Simulation summary

PBEsol+DMFT predicts that the (11-20) PdAuSnBi surface in P3m1, #156 (film thickness 4.3 Å) has a max. long-lived d moment (PM state) of 0.012 μB, a maximum instantaneous local moment of a d shell of 0.700 μB and a quasiparticle mass enhancement of 1.009.